Simulation summary

At the Buckingham (force field) level, rutile titanium(IV) oxide (-2% uniaxial strain along [001]) shows a lowest optical phonon at the zone centre (negative if imaginary) of 144.8 cm⁻¹.